First-principles data

compound & case & functional & remark & ionization potential [eV] \\
\hline
GaSe & sheet, on the lattice of GaTe & PBEsol & - & 5.74 \\
Ti$_{4}$SeS$_{7}$ & ultrathin sheet, uniaxial strain ε$_{xx}$ = +1.5%, x ∥ shortest lattice vector & PBEsol & doubtful: the cells may differ in a second way, such as a distortion that only some of them made, so their differences needn't come from the stated change & 5.70 \\
GaTe & sheet, on the lattice of GaSe & PBEsol+D3 & - & 4.32 \\
SnGeSe2 & sheet & HSE06 & doubtful & 4.75 \\
ZrTiS6 & sheet, +4.5% biaxial strain in its plane & PBE & doubtful & 5.83 \\
PbO & ultrathin sheet & AM05 & - & 4.18 \\
CuInSe$_{2}$ & ultrathin sheet & PBEsol+D3(BJ) & - & 5.14 \\
Cu$_{2}$Ga$_{2}$SSe$_{3}$ & ultrathin sheet & PBE+D3(BJ) & doubtful & 5.20 \\
Sn$_{2}$SO & ultrathin sheet, +2% in-plane biaxial strain & HSE06@PBE & doubtful & 5.54 \\
MoSSe & ultrathin sheet, +2.4% in-plane biaxial strain & HSE06@PBE & - & 5.74 \\
InBiSb4Se6Te3 & sheet, +1.2% biaxial strain in its plane & PBEsol & doubtful & 5.45 \\
BiAs3Se2Te4 & sheet & LDA & doubtful & 5.29 \\
AuBr & ultrathin sheet & TPSS & - & 5.42 \\
PbZnSe$_{2}$ & ultrathin sheet, +1.5% in-plane biaxial strain & PBE & doubtful & 6.05 \\
InGe$_{2}$SbS$_{5}$ & ultrathin sheet, +3.6% in-plane biaxial strain & HSE06@PBE & doubtful & 6.07 \\
As$_{2}$STe$_{2}$ & ultrathin sheet & PBE & doubtful & 5.91 \\